Computed values

crystal, functional, remark, calculated bandgap energy with band tails omitted [eV]
Ga₀.₁₃Ge₀.₁₈As₀.₂₇Te₀.₃₄₄Se₀.₀₇₆ glass, HSE06, a learned potential made the glass, 1.53
Ge₀.₀₅Si₀.₁₃As₀.₂₇Te₀.₂₈₆Se₀.₂₆₄ glass, HSE06, a learned potential made the glass, 1.87
As₀.₁₃Sb₀.₁₈Te₀.₅₆₆Se₀.₁₂₄ glass, HSE06, a learned potential made the glass, 1.24
As₀.₁₉Te₀.₈₁ glass, HSE06, a learned potential made the glass, 1.21
Ga₀.₁₁₅As₀.₃₉Se₀.₄₉₅ glass, HSE06, a learned potential made the glass, 2.08
amorphous As27Sb6Te50.9S16.1, HSE06, a learned potential made the glass, 1.47
Ga₀.₁₅Ge₀.₂₄Se₀.₅₂₅S₀.₀₈₅ glass, HSE06, a learned potential made the glass, 2.20
Ge₀.₁₉Si₀.₀₇Se₀.₇₄ glass, r2SCAN+D3, a learned potential made the glass, 1.86
amorphous Ge22Se44.5Te33.5, HSE06, a learned potential made the glass, 1.83
Ge₀.₄Te₀.₄₉₂Se₀.₁₀₈ glass, HSE06, a learned potential made the glass, 1.36
As₀.₃₂Te₀.₂₅₈Se₀.₄₂₂ glass, HSE06, a learned potential made the glass, 1.74
Ge₀.₃₁Sb₀.₁₇Te₀.₄₅₂S₀.₀₆₈ glass, r2SCAN+D3, a learned potential made the glass, 1.00
Ga₀.₀₅Ge₀.₄Te₀.₂₆₄S₀.₂₈₆ glass, HSE06, a learned potential made the glass, 1.63
amorphous Ge12As11Te42.4S34.6, HSE06, a learned potential made the glass, 1.73
Ge₀.₁₁₅As₀.₃₇Sb₀.₁Se₀.₄₁₅ glass, HSE06, a learned potential made the glass, 1.89
Ge₀.₁₈As₀.₂₇Sb₀.₁₃Te₀.₃₄₄Se₀.₀₇₆ glass, HSE06, a learned potential made the glass, 1.40
Ge₀.₀₆As₀.₄Se₀.₅₄ glass, HSE06, a learned potential made the glass, 2.20
Si₀.₀₆Sb₀.₀₉S₀.₈₅ glass, r2SCAN+D3, a learned potential made the glass, 2.10
Ge₀.₀₇As₀.₂₁S₀.₇₂ glass, HSE06, a learned potential made the glass, 3.02
Ge₀.₂₉Sb₀.₁₂Te₀.₃₄₂Se₀.₂₄₈ glass, HSE06, a learned potential made the glass, 1.45
As₀.₁₅Sb₀.₂₅Se₀.₃₆S₀.₂₄ glass, r2SCAN+D3, a learned potential made the glass, 1.74
amorphous Ge21Se79, HSE06, a learned potential made the glass, 2.39
Ge₀.₃₁Si₀.₀₅Te₀.₀₇₇Se₀.₅₆₃ glass, HSE06, a learned potential made the glass, 2.09
amorphous Ge18As13Se69, HSE06, a learned potential made the glass, 2.35